DFT results

With r²SCAN+rVV10, we obtain for Si3H8 adsorbed on amorphous Si3N4 with 4.3 NH2 and 4.3 NH per nm² (1.16 nm² cell) (remark: one patch of a glass that a learned potential made; the slab has a lower form) a change in the cell's dipole moment on adsorption (positive if its positive end points outward) of -0.30 e Å, a zero-point correction to the adsorption energy of 0.04 eV and a harmonic entropy of adsorption (250 °C, 1 bar) of -170 J/(mol K). Calculations on the aqueous oxidation of the Si-Si bond of Si(BH3⁻)(SiH3)(OH)-SiH3 (a cluster model of silicon with boron) by HO2⁻ (microsolvated by 3 additional H2O, c(etchant) = 1 mol/L, oxidation in multiple steps) with PBE0-D3(BJ)/SMD//B3LYP-D4 (remark: this method missed its lab check; continuum solvation is poor at so high a charge) yield a Gibbs energy of the reactant complex relative to the separated reactants (25 °C) of 12.7 kJ/mol, a Gibbs energy of the first transition state relative to the separated reactants (Si-O forms, 25 °C) of 38.5 kJ/mol, a Gibbs energy of the intermediate relative to the separated reactants (with the bond whole, 25 °C) of 34.1 kJ/mol, a Gibbs energy of the second transition state relative to the separated reactants (Si-O forms, Si-Si breaks and O-O breaks, 25 °C) of 54.0 kJ/mol and a Gibbs energy of the product complex relative to the separated reactants (25 °C) of -483.2 kJ/mol. With scalar-relativistic r²SCAN, we obtain for an isolated pair of neutral O and I atoms (lowest electronic state found, the interaction energy over the bare nuclei's repulsion) (remark: not checked against measurements) a screening function (1.8 Å apart) of -0.000790. Calculations on PO* on Al-terminated Al$_3$Ti(110) with optB88-vdW//rev-vdW-DF2 (remark: the same calculation in rev-vdW-DF2 missed its lab check) yield a formation energy (against H2O(g), PH3(g) and H2(g)) of -1.27 eV. Calculations on a surface Zn atom (bonded to 3 O, and to F of the adsorbate; 1.8 Å below the adsorbate-free surface's top heavy atom) beside intact adsorbed ClF3 on bare amorphous InGaZnO4 (coverage 0.86 per nm²) with r²SCAN ΔSCF on r²SCAN+rVV10 geometries (remark: its lab check passed, but had no case like this; one small patch, and a learned potential made the glass; partly dissociated, with a bond stretched by over 18%; at best metastable, as a reacted form is lower) yield a core-level Zn 2p3/2 binding-energy shift (relative to the substrate's own line) of 0.51 eV, an initial-state part of the Zn 2p3/2 shift (relative to the substrate's own line) of 0.29 eV and a final-state (screening) part of the Zn 2p3/2 shift (relative to the substrate's own line) of 0.22 eV. With LAK on r²SCAN+rVV10 geometries, we obtain for MoS$_2$ (2H polytype, P63/mmc) containing 3.7×10²⁰ P atoms per cm³ on 1% of its S lattice sites (bulk layered structure, periodically repeated neutral impurities, r2SCAN+rVV10 lattice of the pure host, spin-orbit coupling not included) (remark: the same calculation in HSE06 missed its lab check) a calculated change in the band gap (undoped host with as many holes in jellium) of 0.002 eV, an optical effective mass (undoped host with as many holes in jellium) of 0.781 m_e and a unscreened plasma energy (undoped host with as many holes in jellium) of 0.807 eV. With r²SCAN+rVV10, we obtain for magnesium-doped ZrO$_2$ in the polar Pca2_1 phase, Mg on 3.12% of cation sites with compensating V_O on 1.56% of O sites ((111) layer under equibiaxial strain of -2%, one Zr$_{31}$MgO$_{63}$ special quasi-random cell, domain-wall-free switching through Pbcm with oxygen displaced across the cation layers) a mean travel of the anions relative to the cations of 0.677 Å and an effective charge of an anion over its travel of -1.99 e. With binary-encounter-Bethe (BEB) theory on Hartree-Fock orbitals with an ωB97M-V threshold, we obtain for gaseous Ir(acac) (name: (acetylacetonato)iridium) (remark: not checked against measurements; Hartree-Fock's electronic state may differ from DFT's) a total electron-impact ionization cross section at 50 eV of 20.1 Å², a total electron-impact ionization cross section at 70 eV of 21.3 Å², a total electron-impact ionization cross section at 100 eV of 21.0 Å², a total electron-impact ionization cross section at 200 eV of 17.0 Å², a total electron-impact ionization cross section at 500 eV of 10.2 Å² and a total electron-impact ionization cross section at 1000 eV of 6.22 Å². Calculations on scandium-doped Hf$_{0.5}$Zr$_{0.5}$O$_2$ in the polar Pca2_1 phase, Sc on 6.25% of cation sites with compensating V_O on 1.56% of O sites ((111) film with ε$_{xx}$ = ε$_{yy}$ = -2% in the film plane, one quasirandom Hf$_{15}$Zr$_{15}$Sc$_2$O$_{63}$ supercell, monodomain, index 1 for the long axis, index 3 for the polarization direction relative to fluorite) with r²SCAN+rVV10 (remark: not checked against measurements) yield a piezoelectric constant d33,f of a clamped film (along its normal) of -2.70 pm/V. With PBE0-D3(BJ)//ωB97X-D3(BJ), we obtain for the electron-attachment-induced cleavage of vapor-phase FeF$_2$(CO)$_2$ into neutral FeF(CO)$_2$ and the atomic fluorine anion (remark: not checked against measurements; a ground state's spin is unsure) a thermochemical threshold energy at 0 K of 1.12 eV. Calculations on polar orthorhombic (Pca21) Hf0.5Zr0.5O2 ((111) film at +2% biaxial strain, one quasi-random Hf16Zr16O64 cell, uniform polarization reversal through the tetragonal structure) with LDA (remark: the same calculation in r2SCAN+rVV10 missed its lab check; real films switch at far lower fields) yield an intrinsic coercive field from the path's steepest slope (forward) of 11.6 MV/cm and an intrinsic coercive field from the path's steepest slope (backward) of 10.8 MV/cm. Calculations on the reaction Al(NMe2)* + F* + HNMe2(g) → Al(NMe2)2* + HF(g) at a top Al atom (originally bonded to 3 O and 3 F) on fluorine-passivated α-Al$_2$O$_3$(0001) with 15.3 fluorine atoms per nm² (periodic surface cell, 1.37 nm² in area) with r²SCAN+rVV10 (remark: not checked against measurements; a state may be metastable) yield a reaction energy of the ligand's uptake of 2.70 eV.